First-principles data

## beta-PtO2 (space group Pnnm)
r2SCAN results
ρ: 11.73 g/cc
energy relative to the most stable decomposition products: -171 meV atom⁻¹
atomization energy per atom: 4.41 eV/atom
experiment: PtO2 (P-3m1): density 10.2 g/cm³

## Fe3O2(O2)3 (space group R-3m)
r2SCAN results
remark: the magnetic order is undecided
max. atomic moment: 3.65 μ_B
μ_0M: 0.55 T
absolute spin polarisation at the Fermi level: 43 %
energetic preference for ferromagnetism over the lowest-lying alternative ordering: -213 meV per magnetic atom

## In3SnO6 (space group R-3)
r2SCAN results
minimum ħω_p over polarizations: 3.46 eV
principal plasma energy ratio ħω_p,mid/ħω_p,max: 1
planar-surface α_s: 55 %
luminous transmittance in daylight (10 nm film): 98 %
Q_LSP (−ε′/ε″) at 633 nm: 0.00
optical reflectivity at a wavelength of 633 nm: 3 %

## KNbTe2 (space group P63/mmc)
a fit to the RPA's screening (on r2SCAN's bands) results
reciprocal screening length: 1.22 Å⁻¹

## lead hexafluorosilicate (space group P-1), (1-10)-oriented surface
r2SCAN+rVV10 results
surface energy γ: 0.43 J m-2

## nickel metasilicate (space group R-3), temperature: 300, grain: 20
Boltzmann equation in PET-OMat, on a structure that the potential relaxed and DFT didn't results
mean LTC in 20 nm grains at 300 K from Boltzmann transport calculations using a machine-learned force field: 6.78 W/m-K

## LuVNi2SnSi (space group P-4m2), temperature: 300
Boltzmann equation in PET-MAD, on a structure that the potential relaxed and DFT didn't results
direction-averaged lattice thermal conductivity at 300 K from the phonon BTE with a machine-learning interatomic potential: 9.99 W/m-K
largest principal value of the lattice thermal conductivity tensor at 300 K (machine learning interatomic potential, phonon BTE): 10.56 W/m-K
smallest principal value of the MLIP-based BTE lattice thermal conductivity tensor at 300 K: 8.84 W/m-K
MLIP-based Boltzmann-transport lattice thermal conductivity anisotropy (highest/lowest direction) at 300 K: 1.19
MLIP-BTE average κ_lat at 300 K with no isotope scattering: 10.13 W/m-K
MLIP-BTE average phonon linewidth normalized by frequency at 300 K: 0.94 %

## In7GeO12 (space group R-3)
r2SCAN results
ρ(300 K): 11.6 μΩ cm

## Pt7Al3O6 (space group P3m1)
r2SCAN results
calculated VBM–CBM gap: 0.00 eV

## SmMg3Bi (space group P4/nmm)
r2SCAN results
phonon-limited resistivity at 300 K along the most conductive direction (r2SCAN): 21.89 μΩ cm
resistivity ratio of the least conductive to the most conductive direction at the r2SCAN level: 3.54
Ziman resistivity ρ_e-ph at T = 77 K (r²SCAN): 5.30 μΩ cm
phonon-limited temperature coefficient of resistivity α (r2SCAN, 300 K): 0.354 % per K
r2SCAN Drude scattering time τ at 300 K: 9.6 fs
r2SCAN plasma frequency: 4.21 eV

## LiY2NCl2 (space group P-3m1)
r2SCAN+D4 results
modulus of rigidity: 46 GPa
Young's modulus E: 112 GPa

## trifluorosulfonium tetrafluoroborate (space group P213)
r2SCAN+rVV10 results
modulus of rigidity: 7 GPa
Young's modulus E: 17 GPa

## (ClF2)(PF6) (space group C2/c)
HSE06 results
calculated min. direct gap: 5.77 eV

## Zn2Si2SbAs3 (space group C2)
r2SCAN results
lattice thermal conductivity κ_a at 300 K from r2SCAN BTE calculations: 16.42 W/m-K
lattice thermal cond. κ_latt ∥ b (T = 300 K, r2SCAN, Boltzmann eq.): 15.81 W/m-K
lattice thermal conductivity along the c axis at 300 K (BTE, r2SCAN): 17.38 W/m-K
phonon mean free path at which the normalized cumulative κ_L reaches 0.5 (BTE with r2SCAN, T = 300 K): 229.7 nm
direction-averaged phonon thermal conductivity of the isotopically pure crystal at 300 K from the Boltzmann transport equation with r2SCAN: 17.08 W/m-K
4-phonon to total scattering rate ratio for heat-carrying modes (phonon BTE, r2SCAN, 300 K): 9.6 %

## CrB-type YGe, spin-orbit: if heavy
r2SCAN results
phonon-limited electrical resistivity at 300 K in the lowest-resistivity direction: 13.93 μΩ cm
electrical resistivity anisotropy ratio (max/min): 6.70
phonon-limited resistivity at 77 K from the Ziman formula (r2SCAN, including any spin-orbit correction): 4.37 μΩ cm
d ln ρ_e-ph/dT at T = 300 K (r2SCAN, SOC-corrected where applicable): 0.360 % per K
Drude relaxation time at 300 K (r2SCAN, with any spin-orbit correction): 11.6 fs
bare plasma frequency from the r2SCAN functional, after any correction for spin-orbit effects: 3.86 eV

## BaHfTe3 (space group Pnma)
r2SCANh results
calculated min. direct gap: 0.50 eV
ρ: 6.81 g/cc
energy relative to the most stable decomposition products: 13 meV atom⁻¹